First-principles data

According to r2SCAN with spin–orbit coupling, p-type transport in BaCa2Te3 (P-3m1, No. 164) has a S (600 K, doping 1e+21 cm⁻³) of 45 μV K⁻¹.